{"compound": "C₁₂H₅N₅O₂S₆", "space_group": "P1̄", "method": "r²SCAN+rVV10", "formation enthalpy [eV atom⁻¹]": 0.16}
{"compound": "ScZrIr", "space_group": "Pnma", "method": "DFT-r2SCAN", "formation enthalpy [eV atom⁻¹]": -0.84}
{"compound": "ScRuPdAl", "space_group": "Pmmm", "method": "DFT-r2SCAN", "formation enthalpy [eV atom⁻¹]": -0.87}
{"compound": "NbCoNiRu", "space_group": "Pmmm", "method": "DFT-r2SCAN", "formation enthalpy [eV atom⁻¹]": -0.19}
{"compound": "LiThRhGe₂", "space_group": "I4̄m2", "method": "DFT-r2SCAN", "formation enthalpy [eV atom⁻¹]": -0.78}
{"compound": "C₈H₈OS₂", "space_group": "P2₁", "method": "r²SCAN+rVV10", "formation enthalpy [eV atom⁻¹]": -0.10}
{"compound": "alpha-Tl₄CrI₆", "method": "r²SCAN+U+rVV10", "formation enthalpy [eV atom⁻¹]": -0.69}
{"compound": "KCd₂MnBr₈", "space_group": "P1̄", "method": "r²SCAN+U+rVV10", "formation enthalpy [eV atom⁻¹]": -1.07}
{"compound": "Mg5Rh3", "space_group": "I4/mmm", "method": "DFT-r2SCAN", "formation enthalpy [eV atom⁻¹]": -0.42}
{"compound": "YAu₁₁In", "space_group": "C2/m", "method": "DFT-r2SCAN", "formation enthalpy [eV atom⁻¹]": -0.21}
{"compound": "Li₂PdO₃", "space_group": "C2/m", "method": "DFT-r2SCAN", "formation enthalpy [eV atom⁻¹]": -1.44}
{"compound": "ScPd₉Al₂", "space_group": "P4/mmm", "method": "DFT-r2SCAN", "formation enthalpy [eV atom⁻¹]": -0.69}
{"compound": "HfTiFe4", "space_group": "P-3m1", "method": "DFT-r2SCAN", "formation enthalpy [eV atom⁻¹]": -0.23}
{"compound": "ScMg₃", "space_group": "P4/mmm", "method": "DFT-r2SCAN", "formation enthalpy [eV atom⁻¹]": -0.03}
{"compound": "BaAg₄Si₂", "space_group": "Cmmm", "method": "DFT-r2SCAN", "formation enthalpy [eV atom⁻¹]": -0.16}
{"compound": "ScCuAuZn", "space_group": "F-43m", "method": "DFT-r2SCAN", "formation enthalpy [eV atom⁻¹]": -0.44}
{"compound": "MnPt₅Zn₂", "space_group": "I4/mmm", "method": "DFT-r2SCAN", "formation enthalpy [eV atom⁻¹]": -0.54}
{"compound": "CeFe2Br8", "space_group": "C2/m", "method": "r²SCAN+U+rVV10", "formation enthalpy [eV atom⁻¹]": -1.16}
{"compound": "Zr₆TiPd", "space_group": "I4/mmm", "method": "DFT-r2SCAN", "formation enthalpy [eV atom⁻¹]": -0.11}
{"compound": "TaVRh", "space_group": "P4mm", "method": "DFT-r2SCAN", "formation enthalpy [eV atom⁻¹]": -0.35}
{"compound": "Y4Bi2S9", "space_group": "P-3c1", "method": "r²SCAN+rVV10", "formation enthalpy [eV atom⁻¹]": -1.73}
{"compound": "CsRbSnSe₃", "space_group": "C2/m", "method": "r²SCAN+rVV10", "formation enthalpy [eV atom⁻¹]": -1.09}
{"compound": "Zr2Pt4AlSi3", "space_group": "P-4m2", "method": "DFT-r2SCAN", "formation enthalpy [eV atom⁻¹]": -1.03}
{"compound": "ScMgCoPt", "space_group": "F4̄3m", "method": "DFT-r2SCAN", "formation enthalpy [eV atom⁻¹]": -0.64}
{"compound": "Nb₂Se₂ICl", "space_group": "Imm2", "method": "r²SCAN+rVV10", "formation enthalpy [eV atom⁻¹]": -1.10}
{"compound": "La₂Au₃Al₄Si₂", "space_group": "Cmmm", "method": "DFT-r2SCAN", "formation enthalpy [eV atom⁻¹]": -0.77}
{"compound": "Sc₂ZrTiN₄", "space_group": "P2/m", "method": "DFT-r2SCAN", "formation enthalpy [eV atom⁻¹]": -2.06}
{"compound": "NaCu₂TeCl₈", "space_group": "P1̄", "method": "r²SCAN+rVV10", "formation enthalpy [eV atom⁻¹]": -0.97}
{"compound": "Y₄CoSb", "space_group": "P2₁/m", "method": "DFT-r2SCAN", "formation enthalpy [eV atom⁻¹]": -0.46}
{"compound": "cesium magnesium iodide", "space_group": "P6₃/mmc", "method": "r²SCAN+rVV10", "formation enthalpy [eV atom⁻¹]": -1.48}
{"compound": "Cr3Pd12Cu", "space_group": "P4/mmm", "method": "DFT-r2SCAN", "formation enthalpy [eV atom⁻¹]": -0.13}
{"compound": "Y₈ZnSe₄S₃", "space_group": "R3̄m", "method": "DFT-r2SCAN", "formation enthalpy [eV atom⁻¹]": -1.92}